## aqueous [CeF3(H2O)3], octahedral, doublet
B3LYP-D4/C-PCM with 12 explicit outer waters results
average Ce–F bond length: 2.273 angstrom
mean Ce–O(aqua) distance: 2.594 angstrom
H-bond count with outer waters (solute as donor): 6
number of H-bonds accepted from outer-shell waters: 4